Simulation summary

crystal & space group & method & computed energy difference ΔE (absorption onset minus band gap) [eV] & lowest photon energy with direct absorption coefficient α$_{dir}$ ≥ 10 μm⁻¹ [eV] & absorption coefficient at 589 nm from direct transitions [per μm] & maximum theoretical PV efficiency for a 0.5-micrometer-thick absorber (direct absorption only) [%] \\
\hline
Ag$_{2}$Se$_{4}$SiSr & I222, orthorhombic & r²SCAN+rVV10 shifted to the HSE06 gap & 1.38 & 3.07 & 0.46 & 7.5 \\
CsNb$_{2}$PS$_{10}$ & Pc, monoclinic & r²SCAN+rVV10 shifted to the HSE06 gap & 0.08 & 3.24 & 0.00 & 10.8 \\
PbAtF & P4/nmm & r²SCAN shifted to the HSE06 gap with spin–orbit coupling & 0.43 & 2.59 & 3.4 & 21.3 \\
Ni3VSb2(PO4)6 & R3 & r²SCAN+U shifted to the HSE06 gap & 0.06 & 1.95 & 5.8 & 25.2 \\